DFT-r2SCAN run on GaP (space group F-43m), (111) surface, 18.9 Å slab, with a stepped cut in a cell of 7.71 × 7.71 Å at 60° (remark: may depend on the slab's thickness; may be a surface state) finished: depth of the highest occupied level below the vacuum level, smaller of 2 distinct values = 4.52 eV, ionization potential, higher of its 2 distinct values = 4.82 eV
DFT-r2SCAN run on cadmium selenide (CdSe) (space group F-43m), (100) surface, 6.13 × 6.13 Å² cell, 18.4 Å slab cleaved along a stepped path (remark: may depend on the slab's thickness; may be a surface state) finished: ionization energy from the highest occupied level = 5.79 eV
DFT-r2SCAN run on beryllium telluride (BeTe) (space group F-43m), (110) surface, bulk cleaved between atomic layers separated by 2.00 Å, 20.0 Å slab with Be and Te in each outermost layer, after relaxation in the 1×1 in-plane cell (remark: may be a surface state) finished: ionization energy from the highest occupied level = 5.47 eV